Computed values

LDA gives a (112̄0)-oriented As₂GaIn₂Sb surface (space group P3m1) (slab thickness = 6.6 Å) an ionization potential of 5.04 eV.